r2SCAN+U+rVV10 run on WTeBr9 in P21/m finished: electron density of states mass = 3.9 m_e, effective density of conduction states at 300 K = 2e+20 per cm³, distance to the next conduction band of its spin = 0.00 eV, hole mass = 2.3 m_e, hole density of states mass = 2.2 m_e, effective density of valence states at 300 K = 8.4e+19 per cm³
r2SCAN+U run on Bi2NiTcO6 in P21/c finished: nearest neighbours (Tc–O) = 2.02 Å, nearest neighbours (Ni–O) = 2.08 Å, nearest neighbours (Bi–O) = 2.25 Å
r2SCAN meta-GGA run on LaNi2RuGa4 in R-3m finished: unscreened plasma energy of free electrons = 4.00 eV, least unscreened plasma energy over polarisations = 2.43 eV, lowest plasmon = 14.25 eV, sunlight absorbed by an opaque piece = 46 %, daylight through a 10 nm film = 28 %, width of hyperbolic range = 0.00 eV
r2SCAN+rVV10 run on C5H7N3OS2 in P-1 finished: hole mass (at 22° from [1−10]) = 2.3 m_e, hole mass (at 4° from [110]) = 2.9 m_e, hole mass (at 3° from the normal to the ab plane) = 9.0 m_e
r2SCAN meta-GGA run on ZrNb4 in C2/m, No. 12 finished: volume = 18.9 Å³ per atom
r2SCAN meta-GGA run on Cr3CoIr12 in P4/mmm, No. 123 finished: states at Fermi level with spin-orbit coupling = 0.86 per eV per atom, cohesive energy with spin-orbit coupling = 5.91 eV/atom
HSE06 hybrid DFT run on LiAm(CO3)2 in C2/c, No. 15 finished: calculated band gap = 3.38 eV
r2SCAN meta-GGA run on BaAg2O2 in I41/amd, No. 141 finished: volume = 18.5 Å³ per atom
r2SCAN+rVV10 run on Cs3Zr7BCl20 in R-3c finished: electrons per atom (filled shells, Cs 5p) = 6.0, band centre from the valence band top (filled shells, Cs 5p) = -8.52 eV, electrons per atom (filled shells, Zr 4d) = 2.7, electrons per atom (filled shells, B 2p) = 2.5, band centre from the valence band top (filled shells, B 2p) = -1.98 eV, electrons per atom (filled shells, Cl 3p) = 5.4
r2SCAN meta-GGA run on Ag6Zn2Ga3 in R-3m, No. 166 finished: width of hyperbolic range = 0.00 eV, mean interband ε2 from 800 to 2500 nm = 57
r2SCAN meta-GGA run on HoH2 in Fm-3m finished: permittivity at 633 nm (ε1) = 2.3, permittivity at 633 nm (ε2) = 0.33
r2SCAN meta-GGA run on RbBiIF3 in C2/m, No. 12 finished: hole mass (along b) = 0.37 m_e, hole mass (along a) = 2.4 m_e
r2SCAN+rVV10 run on C5H4OS3 in P21/c finished: mean electron effective mass = 6.80 electron masses
r2SCAN meta-GGA run on Sr2MgCu3Ge4 in P-4m2, No. 115 finished: plasma frequency = 4.47 eV, rms Fermi velocity = 6.48 ×10⁵ m/s, resistivity times mean free path = 16.7 ×10⁻¹⁶ Ω m², lowest plasma frequency = 3.32 eV, highest plasma frequency = 4.94 eV, resistivity times mean free path along best axis = 13.8 ×10⁻¹⁶ Ω m²
r2SCAN meta-GGA run on ZrTi3In3 in P63/m finished: states at the Fermi level per eV per atom of its element (Zr 4d) = 0.99, states at the Fermi level per eV per atom of its element (Ti 3d) = 0.87, states at the Fermi level per eV per atom of its element (In 5s) = 0.012, states at the Fermi level per eV per atom of its element (In 5p) = 0.18
r2SCAN meta-GGA run on CuMgF5 in C2/c, No. 15 finished: largest spin moment within a sphere = 1.22 μB, best other order less best altermagnet = -4.7 meV per magnetic atom
r2SCAN meta-GGA run on CeBC in P212121, No. 19 finished: states at the Fermi level per eV per atom of its element (Ce 5d) = 0.39, states at the Fermi level per eV per atom of its element (Ce 4f) = 1.18, states at the Fermi level per eV per atom of its element (B 2p) = 0.12, states at the Fermi level per eV per atom of its element (C 2p) = 0.095
r2SCAN+rVV10 run on CaUBr6 in C2/c, No. 15 finished: electron mass (along b) = 18 m_e, electron mass (at 4° from the normal to the bc plane) = 21 m_e
r2SCAN+rVV10 run on Na4SrBr6 in Cmcm, No. 63 finished: hole mass (along c) = 1.3 m_e, hole mass (along b) = 2.9 m_e, hole mass (along a) = 4.2 m_e
r2SCAN+U run on MgWF6 in R-3, No. 148 finished: elastic constant (C11) = 36.5 GPa, elastic constant (C12) = -2.8 GPa, elastic constant (C13) = 21.6 GPa, elastic constant (C33) = 87.8 GPa, elastic constant (C44) = 37.6 GPa, elastic constant (C14) = -21.1 GPa
HSE06 hybrid DFT run on tetragonal potassium hexafluoroantimonate in P42/mcm, No. 132 finished: calculated band gap = 7.72 eV
r2SCAN+rVV10 run on Sr4Sb2O in P21/m, No. 11 finished: energy above hull = 105 meV/atom, cohesive energy = 4.06 eV/atom, density = 4.42 g/cm³, formation energy with spin-orbit coupling = -1.741 eV/atom
r2SCAN meta-GGA run on La2AuIn8 in P4/mmm, No. 123 finished: states at the Fermi level = 0.43 per eV per atom
r2SCAN meta-GGA run on Y3Mg4 in P63/m, No. 176 finished: formation energy = -0.03 eV per atom
r2SCAN meta-GGA run on AuInGeS3 in Cmcm, No. 63 finished: gap slope with pressure = -80.3 meV/GPa, calculated gap slope with log volume = 3.77 eV, calculated least direct gap slope with log volume = 3.68 eV, hydrostatic bulk modulus = 46.9 GPa
r2SCAN meta-GGA run on Sr3Pd3Ga2 in Cmcm, No. 63 finished: permittivity at 633 nm (ε1) = -7.2, permittivity at 633 nm (ε2) = 13
r2SCAN meta-GGA run on ScZn11Ge in C2/m finished: electrons per atom (filled shells, Ge 4p) = 4.0, band centre from the Fermi level (filled shells, Ge 4p) = -4.45 eV
r2SCAN+rVV10 run on La6P5Se in C2/m, No. 12 finished: reflectance (450 nm) = 29 %, reflectance (550 nm) = 30 %, reflectance (633 nm) = 32 %, reflectance (650 nm) = 32 %
r2SCAN meta-GGA run on Au2In3Sn in R3m finished: reflectance (450 nm) = 76 %, reflectance (550 nm) = 77 %, reflectance (633 nm) = 73 %, reflectance (650 nm) = 72 %
HSE06 hybrid DFT run on Ba2ReH7 in Fmm2, No. 42 finished: calculated least direct gap = 2.61 eV, calculated band gap with spin-orbit coupling = 2.27 eV, calculated least direct gap with spin-orbit coupling = 2.57 eV
r2SCAN meta-GGA run on Rb2KCrH6 in Fm-3m finished: electron density of states mass = 2.1 m_e, effective density of conduction states at 300 K = 7.4e+19 per cm³, distance to the next conduction band of its spin = 0.08 eV, distance to the next valence band of its spin = 0.00 eV
r2SCAN meta-GGA run on Ti2Mn3Al in P4/mmm, No. 123 finished: calculated band gap = 0.00 eV